We ran HISS on orthorhombic C$_{3}$H$_{5}$N$_{3}$O$_{8}$ (Cmc2$_{1}$, orthorhombic) and found that its computed energy band gap is 6.32 eV. We ran DFT (r2SCAN) on tetragonal Zn$_{3}$Pt$_{12}$Cr (P4/mmm, tetragonal) ((001) in-plane biaxial strain of -1.5%) and found that its volume is 14.6 Å3/atom. When tetragonal PdIr$_{3}$Ce$_{2}$Si$_{4}$ (P$\bar{4}$m2, tetragonal) is calculated with SevenNet-0 (machine-learned potential), the G$_{Hill}$ is 31.43 GPa, the aggregate Young's modulus Y (VRH) is 88.51 GPa, the single-crystal elastic constant C11 is 191.7 GPa, the single-crystal elastic constant C12 is 129.1 GPa, the single-crystal elastic constant C13 is 146.1 GPa and the single-crystal elastic constant C33 is 238.3 GPa. We ran MACE-MPA-0 (machine-learned potential) on monoclinic NbTa$_{3}$C$_{5}$ (Cm, monoclinic) and found that its bulk modulus B$_{0}$ is 225 GPa.